Simulation summary

Calculations on L12 PtNi3 (space group Pm-3m) (+2% biaxial strain in the (110) plane, other dimensions held) with DFT (PBEsol) yield an average DOS within approximately ±0.2 eV of the Fermi level of 1.645 states/eV per atom, an average electron speed at the Fermi level of 2.508 10⁵ m/s, a spin polarisation of the electronic states near the Fermi level of -66.78 %, a maximum local spin moment of 0.741 μ_B, an E_strained − E_unstrained of 15.41 meV per atom and an average of the two in-plane principal stresses (tension taken as positive) of 10.03 GPa.

Calculations on In6Ir (space group #123) (-1.5% biaxial strain in the (110) plane) with r²SCAN+SOC yield an average DOS within approximately ±0.2 eV of the Fermi level of 0.451 states/eV per atom.

Calculations on BiZr2 (space group #139) with r²SCAN+rVV10 yield an average DOS within approximately ±0.2 eV of the Fermi level of 0.709 states/eV per atom.

Calculations on MoRu (space group #51) with hybrid DFT (HSE06) yield an average DOS within approximately ±0.2 eV of the Fermi level of 0.851 states/eV per atom and an average electron speed at the Fermi level of 4.272 10⁵ m/s.

With r²SCAN+rVV10, we obtain for Au2Ga2MgY (space group #164) an average DOS within approximately ±0.2 eV of the Fermi level of 0.430 states/eV per atom.

With DFT (PBEsol), we obtain for Ag2Cu3Pt (space group #164) (on the lattice of NiCu3Ag2) an average DOS within approximately ±0.2 eV of the Fermi level of 0.317 states/eV per atom.

With SOGGA, we obtain for Mg3Ru (space group P63/mmc) an average DOS within approximately ±0.2 eV of the Fermi level of 0.601 states/eV per atom.

With HISS, we obtain for RuCu3Al4 (space group P4/mmm) an average DOS within approximately ±0.2 eV of the Fermi level of 0.152 states/eV per atom.

With DFT (r2SCAN), we obtain for Al3BSb4 (space group #160) (at 0.5 GPa) an average DOS within approximately ±0.2 eV of the Fermi level of 0.029 states/eV per atom.

Calculations on Mo3B4 (space group Immm) (on the lattice of Ta3B4) with DFT-LDA yield an average DOS within approximately ±0.2 eV of the Fermi level of 0.518 states/eV per atom.

Calculations on BaCu2In (space group #166) (on the lattice of BaPt2In) with HSEsol+SOC yield an average DOS within approximately ±0.2 eV of the Fermi level of 0.567 states/eV per atom and an average electron speed at the Fermi level of 5.279 10⁵ m/s.

Calculations on Ba2SrRuSe6 (space group R-3) with DFT (r2SCAN) yield an average DOS within approximately ±0.2 eV of the Fermi level of 0.693 states/eV per atom, a spin polarisation of the electronic states near the Fermi level of -42.91 % and a maximum local spin moment of 1.701 μ_B.

Calculations on NiAs-type SeTi (space group #194) (+2% biaxial strain in the (11-20) plane) with DFT-LDA yield an average DOS within approximately ±0.2 eV of the Fermi level of 0.625 states/eV per atom, an E_strained − E_unstrained of 9.913 meV per atom and an average of the two in-plane principal stresses (tension taken as positive) of 5.050 GPa.

With SCAN, we obtain for ordered RuGa0.5Al0.5 (space group #225) (on the lattice of Co2GaAl) an average DOS within approximately ±0.2 eV of the Fermi level of 0.609 states/eV per atom and an average electron speed at the Fermi level of 6.448 10⁵ m/s.

Calculations on CZnZr3 (space group #221) with r²SCAN+rVV10 yield an average DOS within approximately ±0.2 eV of the Fermi level of 0.463 states/eV per atom.

Calculations on ε-Ag3Sn (+0.75% uniaxial strain along [010]) with DFT (r2SCAN) yield an average DOS within approximately ±0.2 eV of the Fermi level of 0.249 states/eV per atom, an E_strained − E_unstrained of 0.290 meV per atom and an axial stress under uniaxial loading (tensile positive) of 0.516 GPa.